DFT results

GaAl5As2P4 (Cm) / LDA (remark: doubtful: it includes the strain energy of another functional's geometry) / energy of mixing from GaAl5As6 and GaAl5P6 in the C2/m structure 6.069 meV/atom